Computed values

We ran GGA-PBEsol on Zn4PdHf (space group No. 123) and found that its mean density of states in a window of roughly ±0.2 eV centred on EF is 0.450 states/eV per atom, its orientationally averaged unscreened plasma frequency is 5.481 eV, its ωp (basal plane) is 6.089 eV, its c-axis unscreened plasma energy is 3.998 eV, its mean ρ0 × λ over crystal directions is 10.51 10⁻¹⁶ Ω m² and its ρλ figure of merit for basal-plane transport is 8.490 10⁻¹⁶ Ω m².
When MAX-phase V2CGe (+3.38% shear strain between [1-100] and [11-20]) is calculated with r2SCAN+SOC, the mean density of states in a window of roughly ±0.2 eV centred on EF is 0.596 states/eV per atom, the E_strained − E_unstrained is 3.783 meV/atom and the shearing stress (τ) is 3.051 GPa.
When NiAg3 (space group I4/mmm) is calculated with TM, the mean density of states in a window of roughly ±0.2 eV centred on EF is 0.493 states/eV per atom and the average vF is 5.672 10⁵ m/s.
When CrAs2 (space group No. 12) (+4.5% uniaxial strain along [001], other dimensions held) is calculated with HSE06, the mean density of states in a window of roughly ±0.2 eV centred on EF is 0.098 states/eV per atom, the E_strained − E_unstrained is 25.14 meV/atom and the σ_uniaxial (tensile > 0) is 11.75 GPa.
We ran r²SCAN on AlInTiSc (space group No. 139) (on the lattice of ZrScInAl) and found that its mean density of states in a window of roughly ±0.2 eV centred on EF is 0.433 states/eV per atom, its spin polarization near the Fermi level is 28.84 % and its max. atomic spin moment ms is 1.351 Bohr magnetons.
We ran SOGGA on TaCuGe (space group P63/mmc) and found that its mean density of states in a window of roughly ±0.2 eV centred on EF is 0.675 states/eV per atom.
We ran mBEEF on WAlO4 (space group No. 65) and found that its mean density of states in a window of roughly ±0.2 eV centred on EF is 0.168 states/eV per atom.
We ran LDA on GaNi4La (space group No. 65) and found that its mean density of states in a window of roughly ±0.2 eV centred on EF is 0.426 states/eV per atom.
We ran vdW-DF2 on SnNbHfS6 (space group No. 146) and found that its mean density of states in a window of roughly ±0.2 eV centred on EF is 0.274 states/eV per atom.
When AlZn2Au3 (space group No. 65) (at 7.5 GPa) is calculated with r²SCAN, the mean density of states in a window of roughly ±0.2 eV centred on EF is 0.195 states/eV per atom.
We ran rev-vdW-DF2 on Mo2TiTaSi4 (space group No. 6) and found that its mean density of states in a window of roughly ±0.2 eV centred on EF is 0.507 states/eV per atom.
When Zn2Au2La (space group No. 139) (+1% uniaxial strain along [001]) is calculated with WC, the mean density of states in a window of roughly ±0.2 eV centred on EF is 0.568 states/eV per atom, the E_strained − E_unstrained is 0.020 meV/atom and the σ_uniaxial (tensile > 0) is 0.378 GPa.
We ran AM05 on Al7Ru (space group No. 123) and found that its mean density of states in a window of roughly ±0.2 eV centred on EF is 0.403 states/eV per atom.
We ran HSE06 on FePSe (space group Pmn21) and found that its mean density of states in a window of roughly ±0.2 eV centred on EF is 0.079 states/eV per atom, its spin polarization near the Fermi level is -29.87 % and its max. atomic spin moment ms is 1.004 Bohr magnetons.
We ran GGA-PBEsol on AlAu2 (space group No. 140) (remark: doubtful) and found that its mean density of states in a window of roughly ±0.2 eV centred on EF is 0.213 states/eV per atom.
We ran r2SCAN+SOC on L12 InPt3 and found that its mean density of states in a window of roughly ±0.2 eV centred on EF is 0.688 states/eV per atom and its average vF is 3.623 10⁵ m/s.
When SrCaZnGa (space group F-43m) is calculated with r²SCAN, the mean density of states in a window of roughly ±0.2 eV centred on EF is 0.590 states/eV per atom, the orientationally averaged unscreened plasma frequency is 5.074 eV and the mean ρ0 × λ over crystal directions is 13.68 10⁻¹⁶ Ω m².
We ran GGA-PBEsol on Ti2Ir (space group I4/mmm) and found that its mean density of states in a window of roughly ±0.2 eV centred on EF is 0.426 states/eV per atom, its average vF is 4.514 10⁵ m/s, its shear modulus (VRH average) is 105.0 GPa, its VRH Young's modulus is 267.6 GPa, its C11 is 327.6 GPa and its C12 is 133.8 GPa.
When ZnCoRhNb (space group No. 119) (at 20 GPa) is calculated with r²SCAN, the mean density of states in a window of roughly ±0.2 eV centred on EF is 0.366 states/eV per atom and the average vF is 5.262 10⁵ m/s.
We ran r²SCAN on Ba2Zn4Al2SiGe (space group Amm2) (-2.25% uniaxial strain along [001]) and found that its mean density of states in a window of roughly ±0.2 eV centred on EF is 0.370 states/eV per atom, its E_strained − E_unstrained is 2.376 meV/atom and its σ_uniaxial (tensile > 0) is -1.672 GPa.
When Ga2AuLa (space group No. 166) (+3% biaxial strain in the (0001) plane, other dimensions held) is calculated with AM05, the mean density of states in a window of roughly ±0.2 eV centred on EF is 0.464 states/eV per atom, the average vF is 5.454 10⁵ m/s, the E_strained − E_unstrained is 24.68 meV/atom and the average in-plane stress (σxx + σyy)/2 (tensile > 0) is 5.950 GPa.
When PtMgAs (space group No. 216) is calculated with GGA-PBEsol, the mean density of states in a window of roughly ±0.2 eV centred on EF is 0.426 states/eV per atom, the average vF is 7.109 10⁵ m/s, the orientationally averaged unscreened plasma frequency is 5.857 eV and the mean ρ0 × λ over crystal directions is 11.14 10⁻¹⁶ Ω m².
We ran HSEsol on Ir2PtNi (space group I-4m2) and found that its mean density of states in a window of roughly ±0.2 eV centred on EF is 0.816 states/eV per atom and its average vF is 4.703 10⁵ m/s.
When SnCo3Fe2 (space group No. 164) (on the lattice of Fe2Co3Ge) is calculated with r²SCAN, the mean density of states in a window of roughly ±0.2 eV centred on EF is 0.337 states/eV per atom, the spin polarization near the Fermi level is -16.64 % and the max. atomic spin moment ms is 3.106 Bohr magnetons.